Calculated properties

[r2SCAN+rVV10 with HSE06 band edges] tetragonal MnIr(112) on a tetragonal Si3Ge(112) [diamond structure (110)] substrate (remark: this method failed a lab check: a barrier's change between two metals on one substrate): n-type Schottky barrier = 0.44 eV, p-type Schottky barrier = 0.39 eV